Ru(0001), with a quarter layer of O in hcp hollows (2×2), reaction MoF6 → MoF5* + F*, 1.01 nm² cell; r²SCAN+rVV10; Mo-F distance at the transition state (a bond that the reaction breaks): 2.60 Å; lower bound on the transition state's imaginary frequency: 99 cm-1; zero-point correction to the transition-state energy (relative to the separated reactants): 0.00 eV
Mo(110) with a terrace F coverage of 0.9 nm⁻², etch step *MoF4 + *F → MoF5(g) (the Mo is an adatom, and takes F from the terrace), 1.12 nm² cell; r²SCAN+rVV10; Mo-F distance at the transition state (a bond that the reaction forms): 2.47 Å; Mo-F distance at the transition state (a bond that the reaction breaks): 3.63 Å; lower bound on the transition state's imaginary frequency: 141 cm-1
Cu(111) (clean surface), reaction MoOF4 → MoOF3* + F*, 0.88 nm² cell; r²SCAN+rVV10 (remark: the saddle may be that of another motion); Mo-F distance at the transition state (a bond that the reaction breaks): 3.76 Å; lower bound on the transition state's imaginary frequency: 33 cm-1; zero-point correction to the transition-state energy (relative to the separated reactants): -0.04 eV
clean aluminum (111) surface, reaction MoF6 → MoF5* + F* (dissociative adsorption), 1.10 nm² cell; r²SCAN+rVV10; Mo-F distance at the transition state (a bond that the reaction breaks): 2.44 Å; lower bound on the transition state's imaginary frequency: 73 cm-1
clean TiN (100) facet, reaction MoOF4 → MoOF3* + F*, 1.16 nm² cell; r²SCAN+rVV10; Mo-F distance at the transition state (a bond that the reaction breaks): 2.92 Å; lower bound on the transition state's imaginary frequency: 144 cm-1; zero-point correction to the transition-state energy (relative to the separated reactants): -0.01 eV
amorphous Si3N4 with 4.3 F and 4.3 NH per nm², reaction F* + MoCl5 → Cl* + MoFCl4, 1.16 nm² cell; r²SCAN+rVV10 (remark: one patch of a glass that a learned potential made; the slab has a lower form); Mo-F distance at the transition state (a bond that the reaction forms): 2.04 Å; Cl-Si distance at the transition state (a bond that the reaction forms): 2.37 Å; F-Si distance at the transition state (a bond that the reaction breaks): 2.11 Å; lower bound on the transition state's imaginary frequency: 135 cm-1